DFT results

crystal & space group & system & theory & remark & result \\
\hline
SrFe2In3 & Cmcm & - & r²SCAN & not the ground state & D(E) averaged from about 0.4 eV below to about 0.4 eV above E_F 0.617 states/eV per atom; spin polarisation near the Fermi level -42.83 %; largest atomic spin magnetic moment 2.837 Bohr magnetons \\
rhombohedral Bi2FeMgO6 & R3, rhombohedral & Li at the Mg position, 1 in 4 & BEEF-vdW & - & D(E) averaged from about 0.4 eV below to about 0.4 eV above E_F 0.293 states/eV per atom; spin polarisation near the Fermi level -97.51 %; total spin moment per cell 8.998 Bohr magnetons; largest atomic spin magnetic moment 1.912 Bohr magnetons \\
monoclinic Au4Ta & C2/m, monoclinic & neutral H interstitial, 30-atom cell & r²SCAN+SOC & - & D(E) averaged from about 0.4 eV below to about 0.4 eV above E_F 0.545 states/eV per atom \\
rock-salt HfC & Fm-3m & neutral N interstitial, 54-atom cell & PBEsol & - & D(E) averaged from about 0.4 eV below to about 0.4 eV above E_F 0.179 states/eV per atom \\
Zr3O & R-3c & - & HSE06 & - & D(E) averaged from about 0.4 eV below to about 0.4 eV above E_F 0.335 states/eV per atom \\
tetragonal CoSn2 (cobalt distannide) & I4/mcm, tetragonal & Bi at the Co position, 1 in 8 & LDA & - & D(E) averaged from about 0.4 eV below to about 0.4 eV above E_F 0.673 states/eV per atom \\
trigonal Bi2In6Ni & P31m, trigonal & - & PBEsol & - & D(E) averaged from about 0.4 eV below to about 0.4 eV above E_F 0.469 states/eV per atom \\
infinite-layer CuSrO2 & P4/mmm, tetragonal & Re at the Sr position, 1 in 8 & r²SCAN & - & D(E) averaged from about 0.4 eV below to about 0.4 eV above E_F 0.170 states/eV per atom; spin polarisation near the Fermi level -16.33 % \\
tetragonal Cu3Au & I4/mmm, tetragonal & Li at the Cu position (site 1 of 2), 1 in 24 & HSE06 & - & D(E) averaged from about 0.4 eV below to about 0.4 eV above E_F 0.239 states/eV per atom \\
tetragonal SnCuAg2Se4 & I-4, tetragonal & Co at the Cu position, 1 in 4 & vdW-DF2 & - & D(E) averaged from about 0.4 eV below to about 0.4 eV above E_F 0.495 states/eV per atom; spin polarisation near the Fermi level 4.32 %; total spin moment per cell 2.601 Bohr magnetons; largest atomic spin magnetic moment 1.959 Bohr magnetons \\
tetragonal Al3RhRu3Ti & P4mm, tetragonal & - & r²SCAN & - & D(E) averaged from about 0.4 eV below to about 0.4 eV above E_F 0.506 states/eV per atom \\
K2IrBr6 & Fm-3m & neutral K interstitial, 36-atom cell & HSE12s & - & D(E) averaged from about 0.4 eV below to about 0.4 eV above E_F 0.602 states/eV per atom \\
tetragonal SnHf2Sb3 & P-4m2, tetragonal & - & PBEsol & - & D(E) averaged from about 0.4 eV below to about 0.4 eV above E_F 0.345 states/eV per atom \\
CeN & Fm-3m & - & WC & - & D(E) averaged from about 0.4 eV below to about 0.4 eV above E_F 1.876 states/eV per atom \\
trigonal TiSi2 (titanium disilicide) & P3212, trigonal & Ca at the Ti position, 1 in 9 & LDA & - & D(E) averaged from about 0.4 eV below to about 0.4 eV above E_F 0.502 states/eV per atom \\
orthorhombic Ni3Pd2GeSi3 & Amm2, orthorhombic & neutral Si-on-Pd antisite, 36-atom cell & HSE06 & - & D(E) averaged from about 0.4 eV below to about 0.4 eV above E_F 0.278 states/eV per atom \\